Within r²SCAN+U, BaNi2F6 in P-31m, #162 is found to have a bulk modulus B0 of 72 GPa.
Cd5OS4 in I-4m2 was studied in r²SCAN+rVV10, where its bulk modulus B0 equals 69 GPa.
Within r²SCAN, Er6C3Te2 in C2/m, #12 is found to have a bulk modulus B0 of 82 GPa.
KLuZnTe3 in Cmcm, #63 was studied in r²SCAN, where its bulk modulus B0 equals 22 GPa.
Within r²SCAN, K2Mg2O3 in P2_1/c, #14 is found to have a bulk modulus B0 of 75 GPa.
Mg3TeSe2 in Cc, #9 was studied in r²SCAN+rVV10, where its bulk modulus B0 equals 46 GPa.
Y4Co3Ga16 in P4/mmm, #123 was studied in r²SCAN, where its bulk modulus B0 equals 97 GPa.
Within r²SCAN, Ag6Zn7 in I4/mmm, #139 is found to have a bulk modulus B0 of 108 GPa.